First-principles data

We ran rVV10 on a (001) film of PdGe (about 10 Å thick, with Al for the outermost Ge) (remark: doubtful) and found that its D(E) averaged from about 0.2 eV below to about 0.2 eV above E_F is 0.287 states/eV per atom.
We ran GGA-PBEsol on a (110) slab of intermetallic HfW [Pm-3m] (14.0 Å film) and found that its D(E) averaged from about 0.2 eV below to about 0.2 eV above E_F is 1.422 states/eV per atom.
We ran WC on a (110)-oriented slab of TiN (titanium nitride) (about 8 Å thick, with Hf for the outermost Ti) and found that its D(E) averaged from about 0.2 eV below to about 0.2 eV above E_F is 0.545 states/eV per atom.
When β-BW is calculated with r²SCAN, the D(E) averaged from about 0.2 eV below to about 0.2 eV above E_F is 0.380 states/eV per atom and the ⟨v_F⟩ is 6.942 10⁵ m/s.
We ran optB88-vdW on S3SiZn [R3m] and found that its D(E) averaged from about 0.2 eV below to about 0.2 eV above E_F is 0.248 states/eV per atom.
We ran optB86b-vdW on a (10-10) slab of SnGe (tin germanide) [P-3m1] (11.3 Å film, hydrogen-capped) (remark: doubtful) and found that its D(E) averaged from about 0.2 eV below to about 0.2 eV above E_F is 0.048 states/eV per atom.
We ran PBE+D2 on hcp Co and found that its D(E) averaged from about 0.2 eV below to about 0.2 eV above E_F is 0.823 states/eV per atom, its spin polarization around the Fermi energy is -63.60 % and its maximum local spin moment is 1.656 μB. When it is measured, the ordered moment is 1.72 μB (for Co, 0 K, neutron diffraction).
We ran WC on B20 PtAl [P213] (remark: doubtful) and found that its D(E) averaged from about 0.2 eV below to about 0.2 eV above E_F is 0.170 states/eV per atom.